When an O atom (bonded to 4 Ga; to 3 Ga without the defect; 3.77 Å from the defect) at an O vacancy holding one H (charge -1; as H on metal; the missing O was bonded to 3 Ga; nearest metals Ga at 1.7 Å, Ga at 1.9 Å, Ga at 2.2 Å, Ga at 2.7 Å and Ga at 3.2 Å) in Ga2O3 with an amorphous structure is calculated with HSE06 on r2SCAN geometries (remark: such values missed their lab check; a learned potential made the glass; metals trap two of the electrons, and in HSE06 such forms are almost never as stable as charge +1), the ¹⁷O quadrupolar coupling constant C_Q is -3.37 MHz. We ran r2SCAN on interstitial platinum (Pt_i) in PtAl2 (platinum dialuminide) (space group Fm-3m) (remark: this method missed its lab check on diffusion in compounds) and found that its migration energy ΔEm is 2.58 eV and its diffusion activation energy Q, E_f + Em, stoichiometric composition at 300 °C is 3.08 eV. When near-interfacial V_O in an amorphous HfO2/In3GaZn2O8 bilayer, both layers amorphous (4.0 Å into the amorphous In3GaZn2O8 from interface 1, at a site bonded to 3 In + 1 Zn) is calculated with HISS (remark: one site in one model; the glass itself may hold the carrier; the defect moves or rebonds away from this site; not converged with the cell's size; a lower structure may be missing; the same calculation in HSE06 missed its lab check), the Et − Ev (+2/0), a-In3GaZn2O8 is 3.13 eV. We ran HISS on near-interfacial V_O in an amorphous Al2O3/SiO2 bilayer, both layers amorphous (3.0 Å into the amorphous SiO2 from interface 2, at a site bonded to 2 Si) (remark: one site in one model; not converged with the cell's size; the same calculation in HSE06 missed its lab check) and found that its U_eff = E(q+1) + E(q−1) − 2E(q) at q = +1 is 0.04 eV. When PtTaTe5 (space group Cmcm) (r2SCAN structure, axes a < b < c) is calculated with LAK (remark: without dispersion, so weakly bound layers or chains may lie too far apart), the ballistic conductance per unit area across the (001) plane is 0.199 ×10¹⁵ S/m², the ballistic conductance per unit area across the (100) plane is 0.254 ×10¹⁵ S/m², the ballistic conductance per unit area across the (010) plane is 0.0335 ×10¹⁵ S/m², the ballistic conductance per unit area across the (110) plane is 0.247 ×10¹⁵ S/m², the ballistic conductance per unit area across the (101) plane is 0.252 ×10¹⁵ S/m² and the ballistic conductance per unit area across the (011) plane is 0.136 ×10¹⁵ S/m². When the reaction Hf(CH3)* + 3 F* → Hf vacancy + HfF3(CH3)(g) at a top Hf atom (originally bonded to 6 F) on amorphous HfOF2 model (1.39 nm² cell) is calculated with rev-vdW-DF2//r2SCAN+rVV10 (remark: not checked against measurements; one site of one small amorphous model), the desorption energy of the etching product is 2.11 eV. When the MnP-type RhSi(011) slab with one Ti-for-Si substitution 4.2 Å from its Si-terminated surface (axes b < a < c) is calculated with rev-vdW-DF2, the Δz of Ti from the topmost clean-surface atoms (positive outward) is -4.22 Å, the deviation of the titanium atom from the regular lattice position is 0.09 Å, the d_min(Ti–Rh) is 2.43 Å, the d_min(Ti–Si) is 2.73 Å, the net Bader charge of Ti is 1.34 e and the max. host atom displacement is 0.18 Å. We ran ωB97M-V//ωB97X-D3(BJ) on gaseous SnCl(OH)2 (name: chlorodihydroxotin) and found that its positive-ion energy change on relaxing from the neutral's geometry is -1.03 eV and its anion energy change on optimisation from the neutral molecule's geometry is -0.86 eV. We ran LC-ωPBE-D3(BJ)/SMD//B3LYP-D4 with no outer waters on the aqueous conversion of [Co(C2H8N2)2(H2O)2]²⁺ (octahedral, quartet, ligand bound by 4 amine N) to [Co(C2H8N2)2(H2O)]²⁺ (square pyramidal, doublet, ligand bound by 4 amine N) (balanced by liquid water; ligand, in any protonation state: ethylenediamine) (remark: not checked against measurements) and found that its ΔG°(25 °C) is -3.8 kJ mol⁻¹. We ran rev-vdW-DF2 on MoN(CO)2(a) → Mo(CO)2(a) + N(a) on the Mo(110) facet and found that its dTS(Mo-N), breaking bond is 2.92 Å, its magnitude of the imaginary frequency at the transition state in the rigid-slab approximation is 99 cm^-1, its Bader charge on the adsorbate in the transition state (net) is -2.99 e and its zero-point energy correction to the forward activation energy is -0.02 eV. We ran r2SCAN + Boltzmann transport (3- and 4-phonon and isotope scattering) on zinc-blende InP (space group F-43m) (remark: only informally compared with measurements) and found that its phonon thermal conductivity kph at 300 K for a Casimir length of 20 nm is 5.04 W/mK, its phonon thermal conductivity kph at 300 K for a Casimir length of 100 nm is 14.2 W/mK and its phonon thermal conductivity kph at 300 K for a Casimir length of 1000 nm is 36.8 W/mK. When carbon on the oxygen site (C_O) in α-aluminum oxide (charge +3, spin 1/2, about C1 symmetry, nucleus: O with 1 C at 1.41 Å and 3 Al at 1.89 to 2.19 Å, 1.41 Å from the atom with the most spin) is calculated with HSE06, the ¹⁷O principal hyperfine coupling constant (smallest in magnitude) is 4.99 MHz, the oxygen-17 hyperfine interaction tensor eigenvalue with the middle absolute value is 6.48 MHz, the ¹⁷O HFC principal value Aii (greatest in magnitude) is -39.0 MHz and the core-polarization contribution to the ¹⁷O isotropic hyperfine coupling constant is 10.3 MHz.